Calculated properties

DFT-r2SCAN run on NP5Rb2 (Fmmm, #69) finished: ΔEf = -0.02 eV atom⁻¹
HSE06+D3(BJ) run on Nb6Se4TaV (I4mm, #107) finished: ΔEf = -0.64 eV atom⁻¹
r2SCAN+SOC run on NbTi2Zn3 (P4/mmm, #123) finished: ΔEf = -0.19 eV atom⁻¹
r2SCAN+rVV10+SOC run on Li3Hg2In3Te8 (P-4) (remark: doubtful: it includes the strain energy of another functional's geometry) finished: ΔEf = -0.60 eV atom⁻¹
DFT-PBEsol run on Fe2Ge5Mn4Si (Immm, #71) finished: ΔEf = -0.21 eV atom⁻¹
WC run on NbSi (Pm-3m, #221) (remark: doubtful: it includes the strain energy of another functional's geometry) finished: ΔEf = -0.25 eV atom⁻¹
DFT-r2SCAN run on Ir2Nb3Ti3 (R32, #155) finished: ΔEf = -0.59 eV atom⁻¹
DFT-r2SCAN run on Cs2Au2TeSe5 (C2) finished: ΔEf = -0.58 eV atom⁻¹
DFT-PBEsol run on F6GeSr (R-3, #148) finished: ΔEf = -3.08 eV atom⁻¹
AM05 run on AlNb6Pt (Pm-3, #200) finished: ΔEf = -0.31 eV atom⁻¹
LAK run on Ca2OS (R-3m, #166) finished: ΔEf = -2.72 eV atom⁻¹
r2SCAN+SOC run on C4GeSi5 (Cm, #8) (remark: doubtful: it includes the strain energy of another functional's geometry) finished: ΔEf = -0.03 eV atom⁻¹